We ran GGA-PBEsol on MgZnSi2N4 (P21, #4) ((001) in-plane biaxial strain of -0.75%) and found that its reciprocal of the direction-averaged inverse hole effective mass is 1.262 mₑ, its strain energy per atom is 1.329 meV per atom and its average in-plane normal stress (+ tensile, − compressive) is -2.592 GPa. We ran PBE+D3(BJ) on zirconium chloride (P2/c, #13) (under +2.25% shear between [010] and [001]) (remark: doubtful) and found that its reciprocal of the direction-averaged inverse hole effective mass is 1.868 mₑ. We ran GGA-PBE on BaPbZr2O6 (Pmm2) (+6.75% shear strain between [001] and [100]) (remark: doubtful) and found that its reciprocal of the direction-averaged inverse hole effective mass is 1.448 mₑ. We ran AM05 on YSc2Ga2N5 (Imm2, #44) (at the lattice parameters of YSc2In2N5) and found that its reciprocal of the direction-averaged inverse hole effective mass is 0.486 mₑ. When Hf2GeO6 (P-3m1, #164) is calculated with r2SCAN meta-GGA, the reciprocal of the direction-averaged inverse hole effective mass is 1.027 mₑ. We ran WC on ScIn2GaN4 (P3m1, #156) ((0001) in-plane biaxial strain of +2.4%) and found that its reciprocal of the direction-averaged inverse hole effective mass is 0.383 mₑ. When Hf3SiO8 (I-42m, #121) is calculated with GGA-PBE, the reciprocal of the direction-averaged inverse hole effective mass is 2.039 mₑ. We ran DFT-LDA on dicesium sodium yttrium hexachloride (Fm-3m, #225) (remark: doubtful) and found that its reciprocal of the direction-averaged inverse hole effective mass is 1.505 mₑ. When MgGeO3 (C2/m) (+3% biaxial strain in the (001) plane) is calculated with GGA-PBE (remark: doubtful), the reciprocal of the direction-averaged inverse hole effective mass is 2.420 mₑ. We ran GGA-PBE on SnGeSeTe (R3m, #160) (remark: doubtful) and found that its reciprocal of the direction-averaged inverse hole effective mass is 0.170 mₑ. When Zr2Si3C5 (P3m1, #156) is calculated with SCAN, the reciprocal of the direction-averaged inverse hole effective mass is 0.474 mₑ. We ran PBEsol+D3 on hieratite (potassium silicofluoride) (remark: doubtful) and found that its reciprocal of the direction-averaged inverse hole effective mass is 4.667 mₑ. When NaLiTa2O6 (R3) is calculated with GGA-PBEsol, the reciprocal of the direction-averaged inverse hole effective mass is 2.314 mₑ. We ran r2SCAN meta-GGA on MgZn2Te3 (Imm2, #44) ((001) in-plane biaxial strain of +1%) and found that its reciprocal of the direction-averaged inverse hole effective mass is 0.297 mₑ, its strain energy per atom is 1.045 meV per atom and its average in-plane normal stress (+ tensile, − compressive) is 0.546 GPa. When InGa2AlP4 (Pm, #6) (under uniaxial strain of +2% in the [001] direction, other dimensions fixed) is calculated with GGA-PBE, the reciprocal of the direction-averaged inverse hole effective mass is 0.251 mₑ, the strain energy per atom is 3.506 meV per atom and the σ_uniaxial (tensile > 0) is 2.616 GPa. We ran GGA-PBE on Ga2Al3P3As2 (R3m, #160) ((0001) in-plane biaxial strain of +1.5%) and found that its reciprocal of the direction-averaged inverse hole effective mass is 0.216 mₑ, its strain energy per atom is 4.902 meV per atom and its average in-plane normal stress (+ tensile, − compressive) is 2.403 GPa.